Compound; Symmetry; Case; Theory; Remark; Hf-177 isotropic HFCC [MHz]; ¹⁷⁷Hf anisotropic hyperfine parameter b (A∥ = a + 2b) [MHz]
monoclinic HfO2; P21/c; Ba on Hf's site next to F on O's site, charge 0, spin 1/2, on the O site with 3 Hf at a mean 2.08 Å, about C1 symmetry, nucleus: Hf with 7 O at 2.00 to 2.76 Å, 2.76 Å from the atom with the most spin; DD-PBE0 on HSE06 geometries; "this charge is never the stable one; the isotropic part lacks core polarization"; -14.7; 0.32